DFT results

AlBNSb [#160], (11-20)-oriented surface, 5.1 Å thick layer
functional: DFT (LDA)
near-Fermi-level density of states (DOS, window half-width ≈ 0.2 eV): 0.233 states/eV per atom

CuPt-ordered Ga2PAs [#160], (11-20)-oriented surface, 5.8 Å thick layer
functional: DFT (LDA)
average nearest-neighbor distance: 2.344 Å
film thickness (nucleus to nucleus): 4.453 Å
shortest interatomic contact: 2.302 Å

Al2NP [#156], (11-20)-oriented surface, 5.2 Å thick layer
functional: DFT (LDA)
computed E_gap: 1.40 eV

In2BiGaO6 [#146]
functional: DFT-PBE
electron effective mass: 0.58 m0

Na6S5O [#157]
functional: PBE+D3(BJ)
remark: doubtful: it includes the strain energy of another functional's geometry
formation enthalpy: -1.00 eV/atom

K [Im-3m]
functional: DFT-PBEsol
D_calc: 0.939 g cm⁻³
measured: density 0.86 g/cm³ (cubic, 293 K)

CdI2-type platinum diselenide, isolated sheet, 2-layer
functional: MS2
VBM depth below vacuum: 4.98 eV

SnAlInGeO6 [#146]
functional: DFT-PBE
hole effective mass (harmonic mean over directions): 1.519 m0
mixing energy relative to SnIn2GeO6 and SnAl2GeO6 in the R3 structure: -23.82 meV/atom